DFT results

Q: What does LDA give for wurtzite GaN doped with 25% Sb on the cation sites (unstressed, disorder represented by a single Ga36Sb12N48 quasirandom cell) (remark: not checked against measurements)?
A: The lattice constant a is 3.282 Å and the lattice constant c is 5.266 Å.

Task: estimate the rev-vdW-DF2 result for the band of the rock of CH3 bonded to C (mixed with the C-C stretch of CH3 bonded to C; one mode per cell) at the reacting site after the step EtSH → SEt* + H* (EtSH dissociates at a bond to H) on pristine Co(0001) (0.8 nm² surface cell) (remark: such values missed their lab check in r2SCAN+rVV10; the product may have lower forms).
Answer: harmonic wavenumber 940 cm-1

Q: What does ωB97X-D3(BJ) give for the product-side complex on the gas-phase ligand-exchange pathway from GeCl4 + Zn(C2H5)2 to GeCl3CH2CH3 + Zn(C2H5)Cl (spin multiplicity 1)?
A: The Ge-Cl distance (bond that the reaction breaks) is 3.67 Å, the Ge-Cl Mayer bond order (bond that the reaction breaks) is 0.02, the Zn-C distance (bond that the reaction breaks) is 4.44 Å, the Zn-C Mayer bond order (bond that the reaction breaks) is 0.00, the Ge-C distance (bond that the reaction forms) is 1.92 Å and the Ge-C Mayer bond order (bond that the reaction forms) is 1.07.

Task: estimate the rev-vdW-DF2 result for Al1 Pt3 (No. 127).
Answer: volume 14.9 Å³ per atom